Calculated properties

We ran MACE-MPA-0 (machine-learned potential) on orthorhombic SRO (shear strain of +1.5% between the [010] and [001] directions) and found that its elastic strain energy is 0.497 meV per atom and its σ_shear is 0.847 GPa. We ran PET-OMAD-S (machine-learned potential) on Ge3Si3N8 (space group Cc) (-1% biaxial strain in the (100) plane) and found that its elastic strain energy is 2.690 meV per atom and its mean biaxial stress (tension positive) is -3.826 GPa. When monoclinic Mg2ZnO3 (space group C2/m) ((010) in-plane biaxial strain of -3%) is calculated with rigid-ion Morse (force field), the elastic strain energy is 19.82 meV per atom and the mean biaxial stress (tension positive) is -11.77 GPa. We ran PET-MAD-S 1.6 (machine-learned potential) on hexagonal La2VMoN4 (space group P-6m2) ((0001) in-plane biaxial strain of +1%) (remark: doubtful: the cell isn't fully relaxed) and found that its elastic strain energy is 0.009 meV per atom and its mean biaxial stress (tension positive) is 2.240 GPa. We ran PET-OMAD-S (machine-learned potential) on orthorhombic Cd2CuO3 (space group Immm) ((100) in-plane biaxial strain of +0.5%) and found that its elastic strain energy is 0.663 meV per atom and its mean biaxial stress (tension positive) is 1.721 GPa. We ran PET-MAD-S 1.6 (machine-learned potential) on a free-standing 2D crystal of InGaSe2 (+3.2% uniaxial strain along the shortest lattice vector, other dimensions fixed) and found that its elastic strain energy is 6.345 meV per atom and its uniaxial stress as force per unit width (positive for tension) is 1.855 N/m. When monoclinic Sc3AlN4 (space group P2_1/m) ((001) in-plane biaxial strain of -2.4%) is calculated with GGA-PBEsol, the elastic strain energy is 20.93 meV per atom and the mean biaxial stress (tension positive) is -13.56 GPa. When c-sodium thioantimonate (shear strain of +4.5% between the [001] and [110] directions) is calculated with MACE-MPA-0+D3(BJ) (machine-learned potential), the elastic strain energy is 0.805 meV per atom and the σ_shear is 0.255 GPa. When Cd3ZnTe2Se2 (space group Cmm2) (-0.5% biaxial strain in the (010) plane) is calculated with Stillinger-Weber (force field), the elastic strain energy is 0.425 meV per atom and the mean biaxial stress (tension positive) is -0.452 GPa. When monoclinic WMo3S8 (space group Cm) (uniaxial [010] strain of +2%, laterally clamped) is calculated with GFN1-xTB (tight binding) (remark: doubtful: it relaxed to a cell whose proportions differ from the given one's by over 8%), the elastic strain energy is 3.489 meV per atom and the uniaxial stress σ (positive in tension) is 3.107 GPa. When monoclinic Ag5In4Sn (space group Cm) (under biaxial strain of +2% in the (010) plane, other dimensions fixed) is calculated with PET-MAD-S 1.6 (machine-learned potential), the elastic strain energy is 6.209 meV per atom and the mean biaxial stress (tension positive) is 2.200 GPa. When zinc aluminate spinel (uniaxial strain ε = -0.8% along [001]) is calculated with GGA-PBE, the elastic strain energy is 0.364 meV per atom and the uniaxial stress σ (positive in tension) is -1.375 GPa. We ran GGA-PBEsol on trigonal BaSr2Ti3O9 (space group P-3m1) ((0001) in-plane biaxial strain of -0.5%) and found that its elastic strain energy is 0.847 meV per atom and its mean biaxial stress (tension positive) is -1.946 GPa. When trigonal Sc2InN3 (space group P-3m1) (uniaxial [0001] strain of +2%, laterally clamped) is calculated with CHGNet 0.3.0+D3(BJ) (machine-learned potential), the elastic strain energy is 2.692 meV per atom and the uniaxial stress σ (positive in tension) is 3.889 GPa. We ran r²SCAN on rock-salt barium selenide (space group Fm-3m) ((001) in-plane biaxial strain of +2.4%) and found that its elastic strain energy is 11.22 meV per atom and its mean biaxial stress (tension positive) is 2.005 GPa. When rhombohedral Y3ScO6 (space group R3) ((10-10) in-plane biaxial strain of -0.5%) is calculated with PET-OMAD-S (machine-learned potential), the elastic strain energy is 0.427 meV per atom and the mean biaxial stress (tension positive) is -1.053 GPa.